Crystal, Space group, Theory, Result
NpSnCl6, "R-3, #148", r2SCAN+rVV10 shifted to the HSE06 gap, refractive index n (λ → ∞) 2.03; optical permittivity ε_opt 4.14; refractive index at a wavelength of 589 nm 2.17; optical birefringence (λ → ∞) 0.022; 589 nm birefringence 0.038; direct-transition absorption onset at α = 1 × 10⁴ cm⁻¹ 2.54 eV
Na4Ni5(PO4)2(P2O7)2, "P21/c, #14", r2SCAN+U shifted to the HSE06 gap, refractive index n (λ → ∞) 1.65; optical permittivity ε_opt 2.72; refractive index at a wavelength of 589 nm 1.66; optical birefringence (λ → ∞) 0.017; 589 nm birefringence 0.018; reciprocal dispersive power 60
Ba2SrUO6, "P21/c, #14", r2SCAN shifted to the HSE06 gap+SOC, refractive index n (λ → ∞) 1.92; optical permittivity ε_opt 3.69; refractive index at a wavelength of 589 nm 1.96; optical birefringence (λ → ∞) 0.017; 589 nm birefringence 0.018; reciprocal dispersive power 36
Lu3Au3Sb4, "I-43d, #220", r2SCAN shifted to the HSE06 gap, refractive index n (λ → ∞) 4.67; optical permittivity ε_opt 21.8; refractive index at a wavelength of 589 nm 5.14; direct-transition absorption onset at α = 1 × 10⁴ cm⁻¹ 1.27 eV; calculated absorption edge offset above E_g 0.29 eV; direct-transition absorption onset at α = 10 × 10⁴ cm⁻¹ 1.59 eV
NaCaTmF6, "P3, #143", r2SCAN shifted to the HSE06 gap, refractive index n (λ → ∞) 1.49; optical permittivity ε_opt 2.23; refractive index at a wavelength of 589 nm 1.50; optical birefringence (λ → ∞) 0.010; 589 nm birefringence 0.010; reciprocal dispersive power 110
PrBr3, P63/m, r2SCAN+rVV10 shifted to the HSE06 gap, refractive index n (λ → ∞) 2.08; optical permittivity ε_opt 4.31; refractive index at a wavelength of 589 nm 2.14; optical birefringence (λ → ∞) 0.045; 589 nm birefringence 0.048; reciprocal dispersive power 24
Rb2ZrI4Br2, "I4/mmm, #139", r2SCAN+rVV10 shifted to the HSE06 gap, refractive index n (λ → ∞) 2.06; optical permittivity ε_opt 4.24; refractive index at a wavelength of 589 nm 2.21; optical birefringence (λ → ∞) 0.057; 589 nm birefringence 0.097; direct-transition absorption onset at α = 1 × 10⁴ cm⁻¹ 2.91 eV
CsBiBrF3, "C2/m, #12", r2SCAN shifted to the HSE06 gap+SOC, refractive index n (λ → ∞) 1.79; optical permittivity ε_opt 3.21; refractive index at a wavelength of 589 nm 1.84; optical birefringence (λ → ∞) 0.099; 589 nm birefringence 0.120; reciprocal dispersive power 21
CdB3O3(OH)5·H2O, "P-1, #2", r2SCAN+rVV10 shifted to the HSE06 gap, refractive index n (λ → ∞) 1.58; optical permittivity ε_opt 2.51; refractive index at a wavelength of 589 nm 1.59; optical birefringence (λ → ∞) 0.051; 589 nm birefringence 0.051; reciprocal dispersive power 81
Co2MnO6, "P-1, #2", r2SCAN+U+rVV10 shifted to the HSE06 gap, refractive index n (λ → ∞) 2.75; optical permittivity ε_opt 7.56; refractive index at a wavelength of 589 nm 3.07; optical birefringence (λ → ∞) 0.664; 589 nm birefringence 0.852; direct-transition absorption onset at α = 1 × 10⁴ cm⁻¹ 2.67 eV
NaSbF4, "P21/c, #14", r2SCAN+rVV10 shifted to the HSE06 gap, refractive index n (λ → ∞) 1.60; optical permittivity ε_opt 2.56; refractive index at a wavelength of 589 nm 1.63; optical birefringence (λ → ∞) 0.070; 589 nm birefringence 0.080; reciprocal dispersive power 36
NaBi3O2(PO4)2, "P1, #1", r2SCAN shifted to the HSE06 gap, refractive index n (λ → ∞) 1.96; optical permittivity ε_opt 3.84; refractive index at a wavelength of 589 nm 2.00; optical birefringence (λ → ∞) 0.048; 589 nm birefringence 0.053; reciprocal dispersive power 31
C6H16CaN14O10, P-1, r2SCAN+rVV10 shifted to the HSE06 gap, refractive index n (λ → ∞) 1.83; optical permittivity ε_opt 3.35; refractive index at a wavelength of 589 nm 2.27; optical birefringence (λ → ∞) 0.781; 589 nm birefringence 1.735; direct-transition absorption onset at α = 1 × 10⁴ cm⁻¹ 2.32 eV
MnSbPoO6, "Cc, #9", r2SCAN+U shifted to the HSE06 gap, refractive index n (λ → ∞) 2.26; optical permittivity ε_opt 5.11; refractive index at a wavelength of 589 nm 2.39; optical birefringence (λ → ∞) 0.057; 589 nm birefringence 0.081; direct-transition absorption onset at α = 1 × 10⁴ cm⁻¹ 2.70 eV
Ag3InGa8Se14, "Cm, #8", r2SCAN+rVV10 shifted to the HSE06 gap, refractive index n (λ → ∞) 2.65; optical permittivity ε_opt 7.04; refractive index at a wavelength of 589 nm 2.90; optical birefringence (λ → ∞) 0.010; 589 nm birefringence 0.023; direct-transition absorption onset at α = 1 × 10⁴ cm⁻¹ 2.63 eV
Ca2PbVCl8, "P2/m, #10", r2SCAN+U+rVV10 shifted to the HSE06 gap, refractive index n (λ → ∞) 1.82; optical permittivity ε_opt 3.31; refractive index at a wavelength of 589 nm 1.86; optical birefringence (λ → ∞) 0.060; 589 nm birefringence 0.066; reciprocal dispersive power 31
Tl3WO3F3, R3, r2SCAN shifted to the HSE06 gap+SOC, refractive index n (λ → ∞) 2.04; optical permittivity ε_opt 4.18; refractive index at a wavelength of 589 nm 2.11; optical birefringence (λ → ∞) 0.098; 589 nm birefringence 0.110; reciprocal dispersive power 20
Ga2O(PO4), "P-1, #2", r2SCAN shifted to the HSE06 gap, refractive index n (λ → ∞) 1.85; optical permittivity ε_opt 3.42; refractive index at a wavelength of 589 nm 1.88; optical birefringence (λ → ∞) 0.029; 589 nm birefringence 0.038; reciprocal dispersive power 43
KLaSe4, "P4/nbm, #125", r2SCAN+rVV10 shifted to the HSE06 gap, refractive index n (λ → ∞) 2.53; optical permittivity ε_opt 6.40; refractive index at a wavelength of 589 nm 2.78; optical birefringence (λ → ∞) 0.486; 589 nm birefringence 0.661; direct-transition absorption onset at α = 1 × 10⁴ cm⁻¹ 2.38 eV
Cs3Hg2Cl2F5, "I4/mmm, #139", r2SCAN+rVV10 shifted to the HSE06 gap, refractive index n (λ → ∞) 1.71; optical permittivity ε_opt 2.94; refractive index at a wavelength of 589 nm 1.74; optical birefringence (λ → ∞) 0.072; 589 nm birefringence 0.079; reciprocal dispersive power 33
KSr2SbBr8, "P2/m, #10", r2SCAN+rVV10 shifted to the HSE06 gap, refractive index n (λ → ∞) 1.93; optical permittivity ε_opt 3.72; refractive index at a wavelength of 589 nm 2.02; optical birefringence (λ → ∞) 0.016; 589 nm birefringence 0.011; reciprocal dispersive power 13
Mn2AlCr3S8, "R-3m, #166", r2SCAN shifted to the HSE06 gap, refractive index n (λ → ∞) 2.67; optical permittivity ε_opt 7.13; refractive index at a wavelength of 589 nm 2.93; optical birefringence (λ → ∞) 0.014; 589 nm birefringence 0.009; direct-transition absorption onset at α = 1 × 10⁴ cm⁻¹ 2.53 eV
Na5Cr3F14, P21/c, r2SCAN+U shifted to the HSE06 gap, refractive index n (λ → ∞) 1.45; optical permittivity ε_opt 2.11; refractive index at a wavelength of 589 nm 1.46; optical birefringence (λ → ∞) 0.014; 589 nm birefringence 0.015; reciprocal dispersive power 68
Pb2(CN2)Br2, C2/m, r2SCAN+rVV10 shifted to the HSE06 gap, refractive index n (λ → ∞) 2.32; optical permittivity ε_opt 5.39; refractive index at a wavelength of 589 nm 2.45; optical birefringence (λ → ∞) 0.467; 589 nm birefringence 0.549; reciprocal dispersive power 14
La2(SO4)3, "R-3c, #167", r2SCAN shifted to the HSE06 gap, refractive index n (λ → ∞) 1.49; optical permittivity ε_opt 2.22; refractive index at a wavelength of 589 nm 1.50; optical birefringence (λ → ∞) 0.004; 589 nm birefringence 0.004; reciprocal dispersive power 70
FrPbF3, "R3c, #161", r2SCAN shifted to the HSE06 gap+SOC, refractive index n (λ → ∞) 1.68; optical permittivity ε_opt 2.84; refractive index at a wavelength of 589 nm 1.73; optical birefringence (λ → ∞) 0.002; 589 nm birefringence 0.000; reciprocal dispersive power 20
LiCuRuF6, "Pc, #7", r2SCAN shifted to the HSE06 gap, refractive index n (λ → ∞) 2.02; optical permittivity ε_opt 4.10; refractive index at a wavelength of 589 nm 2.93; optical birefringence (λ → ∞) 0.286; 589 nm birefringence 0.939; direct-transition absorption onset at α = 1 × 10⁴ cm⁻¹ 2.17 eV
C8H20Cu4N2O18P4, "P-1, #2", r2SCAN+rVV10 shifted to the HSE06 gap, refractive index n (λ → ∞) 1.66; optical permittivity ε_opt 2.76; refractive index at a wavelength of 589 nm 1.68; optical birefringence (λ → ∞) 0.100; 589 nm birefringence 0.110; reciprocal dispersive power 39
Na2MgCdCl6, "R3, #146", r2SCAN shifted to the HSE06 gap, refractive index n (λ → ∞) 1.70; optical permittivity ε_opt 2.90; refractive index at a wavelength of 589 nm 1.73; optical birefringence (λ → ∞) 0.003; 589 nm birefringence 0.003; reciprocal dispersive power 40
Li2CaSiSe4, "I-42m, #121", r2SCAN shifted to the HSE06 gap, refractive index n (λ → ∞) 2.30; optical permittivity ε_opt 5.31; refractive index at a wavelength of 589 nm 2.42; optical birefringence (λ → ∞) 0.027; 589 nm birefringence 0.033; direct-transition absorption onset at α = 1 × 10⁴ cm⁻¹ 3.86 eV
K2PmSmTe4, "P2/m, #10", r2SCAN+rVV10 shifted to the HSE06 gap, refractive index n (λ → ∞) 2.52; optical permittivity ε_opt 6.35; refractive index at a wavelength of 589 nm 2.87; optical birefringence (λ → ∞) 0.187; 589 nm birefringence 0.358; direct-transition absorption onset at α = 1 × 10⁴ cm⁻¹ 2.66 eV
LaSb3O9, "Cmcm, #63", r2SCAN shifted to the HSE06 gap, refractive index n (λ → ∞) 1.92; optical permittivity ε_opt 3.67; refractive index at a wavelength of 589 nm 1.95; optical birefringence (λ → ∞) 0.079; 589 nm birefringence 0.080; reciprocal dispersive power 37